Task: estimate the SevenNet-l3i5 (machine-learned potential) result for AlAs2In5P4 (P3m1).
Answer: shear modulus (VRH average) 31.10 GPa, VRH-averaged elastic modulus E 79.46 GPa, C11 106.3 GPa, C12 38.31 GPa, C13 34.15 GPa and C33 110.1 GPa

Q: What does MACE-MPA-0 (machine-learned potential) give for BePb3Sn2Te6 (C2/m)?
A: The shear modulus (VRH average) is 14.26 GPa, the VRH-averaged elastic modulus E is 35.79 GPa, the Poisson's ratio (Voigt–Reuss–Hill average) is 0.255, the aggregate compressional wave velocity V_P is 2.488 km/s, the polycrystalline shear wave velocity is 1.427 km/s and the Debye temperature Θ_D from the average sound velocity is 148.2 K.

Q: What does PET-OMat-S (machine-learned potential) give for IrNi2Sn (P4/mmm)?
A: The shear modulus (VRH average) is 78.88 GPa, the VRH-averaged elastic modulus E is 207.7 GPa, the C11 is 276.8 GPa, the C12 is 174.8 GPa, the C13 is 142.3 GPa and the C33 is 242.1 GPa.

Q: What does MACE-MPA-0 (machine-learned potential) give for AgCo4Ir (P3m1)?
A: The shear modulus (VRH average) is 73.84 GPa, the VRH-averaged elastic modulus E is 196.7 GPa, the C11 is 353.4 GPa, the C12 is 171.2 GPa, the C13 is 105.5 GPa and the C33 is 303.9 GPa.

Task: estimate the PET-MAD-S 1.6+D3(BJ) (machine-learned potential) result for Cs2SnBr4I2 (I4/mmm).
Answer: shear modulus (VRH average) 6.72 GPa, VRH-averaged elastic modulus E 17.42 GPa, C11 22.76 GPa, C12 6.49 GPa, C13 12.81 GPa and C33 19.16 GPa

Q: What does PET-MAD-S 1.6 (machine-learned potential) give for Sr2PdGa3 (Fmmm)?
A: The shear modulus (VRH average) is 18.47 GPa, the VRH-averaged elastic modulus E is 49.24 GPa, the total-energy difference E − E_P-6m2 is 50.47 meV atom⁻¹, the Poisson's ratio (Voigt–Reuss–Hill average) is 0.333, the aggregate compressional wave velocity V_P is 3.699 km/s and the polycrystalline shear wave velocity is 1.851 km/s.

Q: What does PET-OMat-S (machine-learned potential) give for Ca3CoO (Pm-3m)?
A: The shear modulus (VRH average) is 28.38 GPa, the VRH-averaged elastic modulus E is 69.50 GPa, the C11 is 73.05 GPa, the C12 is 26.56 GPa, the C44 is 32.43 GPa and the Poisson's ratio (Voigt–Reuss–Hill average) is 0.225.

Task: estimate the PET-OMat-S (machine-learned potential) result for In2Al6As7P (P3m1).
Answer: shear modulus (VRH average) 36.18 GPa, VRH-averaged elastic modulus E 91.25 GPa, C11 115.4 GPa, C12 42.49 GPa, C13 31.65 GPa and C33 130.7 GPa